DFT results

With transition-state theory on r2SCAN+rVV10 (no better than guessing on published processes), we obtain for the initial uptake of HfCl4 after the inhibitor bis(dimethylamino)dimethylsilane (100 Pa; a layer with a one-molecule gap in each cell wherever it stays) on clean Cu(111) surface versus an a-Ta2O5 surface with 4.7 OH groups per nm² (precursor supplied at 10 Pa) (remark: this method missed its lab check on sticking probabilities; first steps on ideal surfaces, not a film's selectivity; one patch of a glass that a learned potential made; the limits are for a further step that takes 1 s or no time; the slab has a lower form; this approach missed its lab check on selectivity) a lower limit of log10 of the uptake rate on Cu(111) over that on Ta2O5 (150 °C) of -1.9 and a upper limit of log10 of the uptake rate on Cu(111) over that on Ta2O5 (150 °C) of 1.1.